At the PBEsol level, Au3Co3Fe [Cm, monoclinic] (uniaxially strained by -1.5% along [100]) shows a unit-cell parameter a of 11.01 Å, a lattice constant b of 2.765 Å, a c-axis lattice parameter of 6.590 Å, a density of 14.44 g/cm^3, a nearest-neighbor distance averaged over all atoms of 2.481 Å and a shortest bond length from Au to its first coordination sphere of 2.618 Å.